Compound & Space group & System & Functional & Result & observed \\
\hline
CuPt-ordered In$_{0.5}$Ga$_{0.5}$P & - & - & DFT-PBE & density 4.330 g/cc; mean distance to the closest neighbouring atom 2.434 Å; length of lattice vector a 4.053 Å; c-axis lattice parameter 19.93 Å; mean P-site bond distance (CN = 4) 2.487 Å & - \\
zinc-blende CdTe & F-43m & +0.5% uniaxial strain along [001] & DFT (r2SCAN) & density 5.646 g/cc; mean distance to the closest neighbouring atom 2.841 Å; d$_{min}$(Cd–first shell) 2.841 Å; longest Cd bond length in the first coordination shell 2.841 Å; mean ε$_{trans}$ -0.198 % & unstrained CdTe (cubic, F-43m): density = 5.86 g/cm³ \\
orthorhombic ZrTa$_7$Si$_8$ & Pmmm, no. 47 & - & DFT (r2SCAN) & density 10.29 g/cc; mean distance to the closest neighbouring atom 2.595 Å; length of lattice vector a 3.568 Å; lattice parameter b 7.539 Å; c-axis lattice parameter 9.489 Å; mean Ta-site bond distance (CN = 12) 2.869 Å & - \\
Sb2Te2ClI & P3m1 & - & PBE+D3(BJ) & density 5.574 g/cc; mean distance to the closest neighbouring atom 2.989 Å; length of lattice vector a 4.183 Å; c-axis lattice parameter 13.00 Å; mean Sb-site bond distance (CN = 6) 3.014 Å & - \\
TaVN2 & P3m1 & - & DFT (r2SCAN) & density 9.475 g/cc; mean distance to the closest neighbouring atom 2.012 Å; length of lattice vector a 3.532 Å; c-axis lattice parameter 12.65 Å; mean V-site bond distance (CN = 4) 2.032 Å & - \\
cubic perovskite lead metastannate & - & -1% [001] uniaxial strain & DFT-PBEsol & density 9.218 g/cc; mean distance to the closest neighbouring atom 2.198 Å; d$_{min}$(Sn–first shell) 2.017 Å; longest Sn bond length in the first coordination shell 2.043 Å; mean ε$_{trans}$ 0.261 % & unstrained PbSnO3 (phase not stated): density = 8.1 g/cm³ \\
trigonal W$_2$Ti$_2$Se$_7$Te & P3m1, no. 156 & - & rev-vdW-DF2 & density 7.269 g/cc; mean distance to the closest neighbouring atom 2.574 Å; length of lattice vector a 3.412 Å; c-axis lattice parameter 25.92 Å; mean Ti-site bond distance (CN = 6) 2.559 Å & - \\
cubic RuSi$_2$ & Fm$\bar{3}$m, no. 225 & - & DFT-PBEsol & density 5.856 g/cc; mean distance to the closest neighbouring atom 2.437 Å; length of lattice vector a 5.629 Å; mean Ru-site bond distance (CN = 8) 2.437 Å & - \\